Computed values

LDA run on GeScSbTe4 (R3m), -0.8% biaxial strain in the (0001) plane finished: calculated E_g = 0.00 eV